DFT results

Crystal  Case  Method  Remark  Result
a-HfO2 with an OH site density of 6.7 sites/nm²  bis(cyclopentadienyl)dimethylhafnium adsorbed, slab cell with a surface area of 1.19 nm²  transition-state theory on ωB97M-V//r2SCAN+rVV10  not checked against measurements; one patch of a glass that a learned potential made  Arrhenius activation energy of molecular desorption at 250 °C 1.20 eV; lg(k_des/s⁻¹), molecular desorption, T = 150 °C 3.5; lg(k_des/s⁻¹), molecular desorption, T = 250 °C 6.2; lg(k_des/s⁻¹), molecular desorption, T = 350 °C 8.1; lg(k_des/s⁻¹), molecular desorption, T = 450 °C 9.4
CO2(ads) on clean Ni(111)  non-dissociative adsorption, θ = 1.20 nm⁻²  r2SCAN+rVV10  -  Q_Bader(adsorbate), net -0.87 e; change in work function on adsorption (ΔΦ) 0.46 eV; magnitude of the net Hirshfeld spin moment on the adsorbate 0.03 μB